Computed values

With DFT (r2SCAN), we obtain for AmTiO3Cl (C2/m, No. 12) an absolute value of the spin moment μ_S at the Am site (SOC included) of 5.10 μ_B and a total spin moment (SOC included) of 5.83 μB per formula unit.
Calculations on the 155Gd Mössbauer parameters of GdBiV2O8 (I-4m2, No. 119) with DFT (r2SCAN) yield a δ(Gd) relative to the SmPd3 source of 0.61 mm/s, a Mössbauer quadrupole coupling of gadolinium of 2.20 mm/s, a gadolinium electric field gradient (V_zz) of 4.99 ×10²¹ V/m² and a Gd-site field-gradient asymmetry parameter of 0.00.
With DFT (r2SCAN), we obtain for Ca2Co5C4 (Fmmm, No. 69) a ρλ along the worst axis of 27.2 ×10⁻¹⁶ Ω m² and a degree of transport spin polarisation of 7 %.
With hybrid DFT (HSE06), we obtain for Na5RuO5 (C2/m, No. 12) a calculated lowest direct bandgap of 1.53 eV.
With DFT (r2SCAN), we obtain for YCr4Al8 (I4/mmm, No. 139) a K_0 of 97 GPa.
With DFT (r2SCAN), we obtain for ZrRh2Au (P4/mmm, No. 123) an absolute value of the spin moment μ_S at the Rh site (SOC included) of 0.19 μ_B and a total spin moment (SOC included) of 0.35 μB per formula unit.
With hybrid DFT (HSE06), we obtain for CsLiMoF6 (C2, No. 5) a calculated E_g of 2.47 eV.
With DFT (r2SCAN), we obtain for Sc2RhPd5 (Pbam, No. 55) a ħω_p (intraband, unscreened) of 4.02 eV, a minimum Drude plasma frequency over polarization directions of 3.71 eV, a lowest plasmon energy of 9.09 eV, a solar absorptance of an opaque sample of 43 %, a T_vis of a 10 nm film of 14 % and a width of the energy range where the principal components of Re ε differ in sign of 0.00 eV.
Calculations on Ba(AsF3)(AsF6)2 (P212121, No. 19) with DFT (r2SCAN) yield an energy offset between the first and second valence bands of 0.00 eV.
Calculations on InGa3Al (C2/m) with DFT (r2SCAN) yield an Al quadrupolar coupling magnitude of 4.06 MHz and a highest NQR transition frequency for Al of 1.20 MHz.
With r²SCAN+rVV10, we obtain for C24H20O10S2 (P-1) an E_form of -0.33 eV atom⁻¹.
Calculations on CsNiScBr6 (P312, No. 149) with r²SCAN+U+rVV10 yield a DOS effective mass m_d* of the conduction band of 12 m0, a N_C (300 K) of 1.1e+21 cm⁻³, a separation between the lowest conduction band and the next one of the same spin of 0.00 eV, an energy offset to the CBM of the other spin channel of 0.58 eV, a hole effective mass of 3.4 m0 and a hole density-of-states effective mass of 5.0 m0.
With r²SCAN+rVV10, we obtain for Bi2CdF12 (P-1) a 6s-projected electron count per Bi site in the occupied bands of 0.9, a mean energy of the filled bismuth 6s states measured from the valence band edge of -7.66 eV, a 6p-projected electron count per Bi site in the occupied bands of 0.8, a mean energy of the filled bismuth 6p states measured from the valence band edge of -2.96 eV, a 4d-projected electron count per Cd site in the occupied bands of 9.9 and a mean energy of the filled cadmium 4d states measured from the valence band edge of -4.27 eV.
With DFT (r2SCAN), we obtain for NaMnZrS3 (Cmcm) a shortest Mn–S bond length of 2.31 Å, a shortest Zr–S bond length of 2.62 Å and a shortest Na–S bond length of 2.91 Å.
With DFT (r2SCAN), we obtain for ZrTiZnN (Cmcm, No. 63) a K_0 of 162 GPa.
Calculations on NaPb2NpBr8 (P2/m, No. 10) with r²SCAN+rVV10 yield a net spin moment of 0.33 μB/atom.